First-principles data

HfS4Sn (space group #164), fixed SnPtS4 cell; PBE+D3(BJ); avg. NN distance rNN: 2.538 Å; mean distance between the hafnium site and the 6 closest atoms: 2.526 Å
SeTeW, 2D form, both in-plane lattice constants changed by +2.4%; DFT (PBEsol); avg. NN distance rNN: 2.600 Å; z_max − z_min of the atomic positions: 3.593 Å; minimum distance from Se to its nearest neighbors: 2.531 Å; longest Se–neighbour distance in the first coordination sphere: 2.553 Å
HfNbO4 (space group #65), fixed NbTiO4 cell; DFT (PBE); avg. NN distance rNN: 2.000 Å; mean distance between the hafnium site and the 6 closest atoms: 2.027 Å
scandium mononitride (space group #225), fixed NbN cell; DFT (PBEsol); avg. NN distance rNN: 2.189 Å; mean distance between the scandium site and the 6 closest atoms: 2.189 Å
InN4Sc3 (space group #123), fixed YSc3N4 cell; DFT (PBE); avg. NN distance rNN: 2.262 Å; mean distance between the indium site and the 6 closest atoms: 2.344 Å
Fe2SeTe (space group #187), uniaxially strained by +3% along [1-100], zero transverse strain; DFT (PBEsol); avg. NN distance rNN: 2.466 Å; minimum distance from Te to its nearest neighbors: 2.608 Å; longest Te–neighbour distance in the first coordination sphere: 2.625 Å
Cl6SnZn, 2D form; DFT (PBEsol); avg. NN distance rNN: 2.451 Å; z_max − z_min of the atomic positions: 2.811 Å; lattice constant a: 6.231 Å; mean distance between the tin site and the 6 closest atoms: 2.453 Å
Ba3Cd2As4 (space group C2/m), -3.6% uniaxial strain along [010], other dimensions held; DFT (PBE); avg. NN distance rNN: 2.891 Å; minimum distance from Cd to its nearest neighbors: 2.728 Å; longest Cd–neighbour distance in the first coordination sphere: 2.851 Å
GeNiPtSi (space group #6), +2.4% equibiaxial strain in (001), other strain components zero; DFT (PBE); avg. NN distance rNN: 2.410 Å; minimum distance from Pt to its nearest neighbors: 2.454 Å; longest Pt–neighbour distance in the first coordination sphere: 3.028 Å
GeSiW (space group #8), +2% equibiaxial strain in (001), other strain components zero; DFT (PBE); avg. NN distance rNN: 2.655 Å; minimum distance from W to its nearest neighbors: 2.654 Å; longest W–neighbour distance in the first coordination sphere: 2.829 Å
GaHg2Pb2Pt (space group #166), [0001], [11-20] shear strain component = +3%; DFT (PBE); avg. NN distance rNN: 2.908 Å; minimum distance from Hg to its nearest neighbors: 2.908 Å; longest Hg–neighbour distance in the first coordination sphere: 3.511 Å
MnRbTe2 (space group #119), +3% equibiaxial strain in (100), other strain components zero; DFT (PBE); avg. NN distance rNN: 2.969 Å; minimum distance from Te to its nearest neighbors: 2.657 Å; longest Te–neighbour distance in the first coordination sphere: 2.668 Å
O2PbZn (space group #99), fixed SnZnO2 cell; rVV10; avg. NN distance rNN: 2.099 Å; mean distance between the lead site and the 4 closest atoms: 2.352 Å
MgO8Sn7 (space group #107), [100], [001] shear strain component = +1.8%; PBE+D3(BJ); avg. NN distance rNN: 2.188 Å; minimum distance from Mg to its nearest neighbors: 1.984 Å; longest Mg–neighbour distance in the first coordination sphere: 1.985 Å
As2Br2ScV (space group #6), uniaxially strained by +1.5% along [010], zero transverse strain; PBE+D3(BJ); avg. NN distance rNN: 2.509 Å; minimum distance from Sc to its nearest neighbors: 2.674 Å; longest Sc–neighbour distance in the first coordination sphere: 2.708 Å
RbOH (space group Cmcm), +1.5% shear strain between [010] and [001]; r2SCAN meta-GGA; avg. NN distance rNN: 1.554 Å; minimum distance from Rb to its nearest neighbors: 2.736 Å; longest Rb–neighbour distance in the first coordination sphere: 3.202 Å
Cd3HgS2Se2 (space group #156), +3% equibiaxial strain in (0001), other strain components zero; DFT (PBEsol); avg. NN distance rNN: 2.616 Å; minimum distance from Hg to its nearest neighbors: 2.593 Å; longest Hg–neighbour distance in the first coordination sphere: 2.627 Å
GeHfO4 (space group P-6m2); DFT (PBEsol) (remark: doubtful); avg. NN distance rNN: 1.796 Å; lattice constant a: 6.037 Å; lattice constant c: 9.768 Å
WMoSeTe3 (space group Pm), +2% biaxial strain in the (001) plane, other dimensions held; PBE+D3(BJ); avg. NN distance rNN: 2.701 Å; minimum distance from Mo to its nearest neighbors: 2.637 Å; longest Mo–neighbour distance in the first coordination sphere: 3.019 Å
TlSe-type thallium monosulfide, fixed TlSe cell; DFT-LDA; avg. NN distance rNN: 2.767 Å; mean distance between the sulfur site and the 2 closest atoms: 2.566 Å
rock-salt MgS (space group Fm-3m), +1.8% shear strain between [001] and [110]; DFT (PBE); avg. NN distance rNN: 2.615 Å; minimum distance from Mg to its nearest neighbors: 2.615 Å; longest Mg–neighbour distance in the first coordination sphere: 2.615 Å
WCrP2I2 (space group P-6m2), on the lattice of WMoP2I2; rev-vdW-DF2 (remark: doubtful); avg. NN distance rNN: 2.570 Å; mean distance between the chromium site and the 6 closest atoms: 2.310 Å
CuGa2Pt4Re (space group #166); DFT (PBEsol); avg. NN distance rNN: 2.564 Å; lattice constant a: 4.299 Å; mean distance between the copper site and the 8 closest atoms: 2.591 Å
indium(III) bromide (space group #176), fixed LaBr3 cell; r2SCAN meta-GGA; avg. NN distance rNN: 3.011 Å; mean distance between the indium site and the 9 closest atoms: 3.109 Å
Ge5Si3 (space group #160), +3% equibiaxial strain in (0001), other strain components zero; DFT-LDA; avg. NN distance rNN: 2.418 Å; minimum distance from Si to its nearest neighbors: 2.367 Å; longest Si–neighbour distance in the first coordination sphere: 2.449 Å
O6Sn5Zn (space group #25), uniaxially strained by +2% along [010], zero transverse strain; r²SCAN+D3(BJ); avg. NN distance rNN: 2.146 Å; minimum distance from Zn to its nearest neighbors: 1.977 Å; longest Zn–neighbour distance in the first coordination sphere: 2.036 Å
molybdenum disulphide, 2D form, both in-plane lattice constants changed by -1.2%; DFT (PBE); avg. NN distance rNN: 2.404 Å; z_max − z_min of the atomic positions: 3.151 Å; minimum distance from S to its nearest neighbors: 2.404 Å; longest S–neighbour distance in the first coordination sphere: 2.404 Å
barium hexafluorostannate (space group #148), +1.5% equibiaxial strain in (0001), other strain components zero; r2SCAN meta-GGA; avg. NN distance rNN: 2.089 Å; minimum distance from Ba to its nearest neighbors: 2.824 Å; longest Ba–neighbour distance in the first coordination sphere: 2.916 Å
Ba2O6PbZr (space group #123), fixed Ba2TiPbO6 cell; DFT (PBE); avg. NN distance rNN: 2.241 Å; mean distance between the zirconium site and the 6 closest atoms: 2.063 Å
AgF6Na5 (space group #10), uniaxially strained by +2.4% along [100], zero transverse strain; DFT (PBE); avg. NN distance rNN: 2.365 Å; minimum distance from Ag to its nearest neighbors: 2.467 Å; longest Ag–neighbour distance in the first coordination sphere: 2.519 Å
Fe2NiPt3 (space group #10), [001], [010] shear strain component = +4.5%; DFT (PBE); avg. NN distance rNN: 2.620 Å; minimum distance from Ni to its nearest neighbors: 2.639 Å; longest Ni–neighbour distance in the first coordination sphere: 2.745 Å
DyO8V2Y (space group #82), fixed YInV2O8 cell; DFT (PBEsol); avg. NN distance rNN: 1.818 Å; mean distance between the dysprosium site and the 8 closest atoms: 2.322 Å